Calculated properties

| formula | system | method | remark | result |
|---|---|---|---|---|
| monoclinic (P21/c) ZrO2 with Si on 12.5% of the cation sites, with the dopants filling adjacent cation planes in turn, normal to the polar phase's c axis | stress-free, Zr28Si4O64 cell | GGA-PBEsol | not checked against measurements; the monoclinic phase is strongly distorted | pseudocubic lattice parameter, shortest axis 5.029 angstrom; length of the middle pseudocubic axis 5.129 angstrom; longest pseudocubic lattice constant 5.357 angstrom |
| F⁻-promoted Si–O bond hydrolysis of the SiO2 cluster model SiF3-OSi(OH)3 in water | 3 extra explicit H2O, [etchant] = 1 M, associative pathway | PBE0-D3(BJ)/SMD//B3LYP-D4 | this method missed its lab check; the vibrations don't confirm a saddle | free energy of the second transition state (Si–O bond breaking and hydrogen transfer) with respect to the isolated reactants at 25 °C 19.5 kJ/mol |
| gas-phase reaction Si(CH3)3(OCH3) + HOSiH2OSiH2OH → Si(CH3)3(OSiH2OSiH2OH) + CH3OH | second reactant: a molecular model of a pair of neighbouring silanols; surface modeled: silica | ωB97M-V//ωB97X-D3(BJ) | not checked against measurements | enthalpy change of the reaction at 298 K -21.6 kJ/mol; Gibbs free energy of reaction at 100 °C and 1 bar -12.4 kJ/mol; Gibbs free energy of reaction at 200 °C and 1 bar -9.5 kJ/mol; Gibbs free energy of reaction at 300 °C and 1 bar -6.6 kJ/mol; Gibbs free energy of reaction at 400 °C and 1 bar -3.6 kJ/mol |
| low-density a-InGaZnO4 (ρ = 5.24 g/cm³) | O atom (neighbours Ga at 1.80 Å (which has 3 O), Zn at 1.94 Å (4 O), Zn at 1.95 Å (4 O); 2.91 Å from the defect) at an O vacancy holding one H (charge +1; as H on metal; the missing O was bonded to 2 Ga and 1 Zn; nearest metals Ga at 1.7 Å, Ga at 1.8 Å, Zn at 3.4 Å, Ga at 3.9 Å and In at 3.9 Å) | HSE06 ΔSCF on r2SCAN geometries | not checked against measurements; a learned potential made the glass; without the cell's charged background, about 0.2 eV higher per unit of positive charge | oxygen 1s core-level binding energy minus its mean value in the film without defects -0.38 eV |
| aqueous cleavage of the Si-O bond of Si(CH3)3-OSi(OH)3 (a cluster model of a silylated oxide or low-k film) by H2SO4 | with 3 extra waters treated explicitly, 1 mol L⁻¹ preassembled etchant, direct pathway involving no adduct | ωB97M-V/SMD//B3LYP-D4 | this method missed its lab check | activation free energy at 25 °C (largest rise from the reactants or any earlier minimum) 95.0 kJ/mol; decadic logarithm of the Eyring–Polanyi rate per bond in s⁻¹ at 25 °C with the pre-formed etchant complex at 1 mol dm⁻³ -3.9 |
| amorphous SiO2 surface with 4.1 OH groups per nm² | band of the O-H stretch of OH bonded to Si (2 modes per cell) at the reacting site before the step O-H* + Si(nPr)Cl3 → O-Si(nPr)Cl2* + HCl, 1.5 nm² supercell | rev-vdW-DF2 | such values missed their lab check in r2SCAN+rVV10; one small patch, and a learned potential made the glass | ω_harm (intensity-weighted mean) 3716 cm-1 |
| InF3(01-12) slab | ligand transfer F* + Hacac → acac* + HF, which hands acac to a top In atom (originally bonded to 6 F), surface unit cell of 1.17 nm² | transition-state theory on ωB97M-V//r2SCAN+rVV10 | r2SCAN+rVV10 missed its lab check on barriers; the barrier may be largely the molecule's release from another site; the products lie above the transition state | log10 of the first-order rate constant in s⁻¹ for reaction of the adsorbed reactant at 150 °C 5.5; log10 of the first-order rate constant in s⁻¹ for reaction of the adsorbed reactant at 250 °C 7.0; log10 of the first-order rate constant in s⁻¹ for reaction of the adsorbed reactant at 350 °C 8.1 |
| NP-LaPdSn | at the r2SCAN equilibrium geometry, lattice constants ordered b < a < c | r²SCAN | - | average Fermi velocity 3.26 ×10⁵ m/s |
| tetragonal (P42/nmc) Hf0.5Zr0.5O2 with S on 3.12% of the anion sites | zero stress, one Hf16Zr16O62S2 special quasirandom structure (SQS) | DFT-LDA | the same calculation in r2SCAN+rVV10 missed its lab check; the tetragonal cell is distorted, and is tetragonal only on average | relative energy with respect to the ferroelectric Pca2_1 phase 46.9 meV per formula unit |
| BuNH2 adsorbed on W(110), with half a layer of O in threefold hollows (2×1) | intact molecule, surface coverage 0.88 nm^-2 | r2SCAN+rVV10 | not checked against measurements | electronic adsorption energy ΔE_ads, exothermic negative -1.59 eV |
| AuCu3-type LaPd3 | - | PBEsol + Boltzmann transport with electron-phonon scattering | the same calculation in r2SCAN missed its lab check | intrinsic (phonon-limited) resistivity ρ at 295 K 7.25 micro-ohm cm; electron mean free path at 295 K, ρλ/ρph 25.8 nm |
| gaseous SbOF3 | name: trifluorooxoantimony | ωB97M-V//ωB97X-D3(BJ) | - | O 2p AO contribution to the ionized MO (vertical ionization) 89 %; Sb 5p AO contribution to the ionized MO (vertical ionization) 5 %; √⟨r²⟩ of the orbital emptied upon vertical ionization 1.1 angstrom |